DFT results

| formula | case | method | remark | result |
|---|---|---|---|---|
| C dangling bond (backed by three C, a C on a Si site of the top layer) with added S near the interface of SiO2 on the polar faces of 4H-SiC (model 4) | 4H-SiC(0001) Si-face/SiO2, interface no. 1, 1.1 Å on the semiconductor side | HISS | one site in one model; a lower structure may be missing; a nearby site is lower; a lower state of another sort isn't counted; its depth differs with its charge; the same calculation in HSE06 missed its lab check | ε(+1/0) − E_VBM, 4H-SiC 0.27 eV |
| isolated Mg adatom on single-layer WSe2 | - | rev-vdW-DF2 | the same calculation in r2SCAN+rVV10 missed its lab check on barriers | E_d (hopping, easiest direction) 0.027 eV |